* AsPoBr [#156]: r2SCAN+rVV10 monolayer thickness t (top to bottom atomic plane) 3.35 Å, layer strain upon isolation from the bulk -0.7 %, bulk interlayer spacing 6.20 Å, shortest interlayer contact distance d_min 3.55 Å
* zinc phosphorus triselenide (Zn2P2Se6) [#148]: r2SCAN+rVV10 monolayer thickness t (top to bottom atomic plane) 3.35 Å, layer strain upon isolation from the bulk 0.0 %, bulk interlayer spacing 6.67 Å, shortest interlayer contact distance d_min 3.92 Å
* MgGeO3 [P21/m]: r2SCAN+rVV10 monolayer thickness t (top to bottom atomic plane) 6.30 Å, bulk interlayer spacing 7.19 Å, shortest interlayer contact distance d_min 2.99 Å
* PaOSCl [#160]: r2SCAN+rVV10 monolayer thickness t (top to bottom atomic plane) 3.67 Å, layer strain upon isolation from the bulk 0.0 %, bulk interlayer spacing 6.61 Å, shortest interlayer contact distance d_min 3.68 Å
* KNbOCl4 [#5]: r2SCAN+rVV10 monolayer thickness t (top to bottom atomic plane) 3.35 Å, bulk interlayer spacing 5.79 Å, shortest interlayer contact distance d_min 3.58 Å
* YAgP2Se6 [#163]: r2SCAN+rVV10 monolayer thickness t (top to bottom atomic plane) 3.58 Å, layer strain upon isolation from the bulk 0.0 %, bulk interlayer spacing 6.75 Å, shortest interlayer contact distance d_min 3.83 Å
* LiPb2BiO4 [#59]: r2SCAN+rVV10 monolayer thickness t (top to bottom atomic plane) 2.33 Å, bulk interlayer spacing 4.85 Å, shortest interlayer contact distance d_min 3.04 Å
* copper(I) tetrathiomolybdate (Cu2MoS4) [#121]: r2SCAN+rVV10 monolayer thickness t (top to bottom atomic plane) 2.58 Å, layer strain upon isolation from the bulk 0.0 %, bulk interlayer spacing 5.04 Å, shortest interlayer contact distance d_min 3.65 Å